First-principles data

At the N12 level, Ca1 Cu1 Si3 (#107) shows a calculated band-gap energy of 0.0 eV.
According to OFR2, Al7 Au1 La2 (#115) has a calculated band-gap energy of 0.0 eV.
According to DFT-LDA, La1 Na1 Pb1 Se1 Te2 (#63) has a calculated band-gap energy of 0.8 eV.
At the DD-PBE0+SOC level, Pb3 Se1 Te2 (#71) (keeping the Ba3SeTe2 lattice) shows a calculated band-gap energy of 0.3 eV.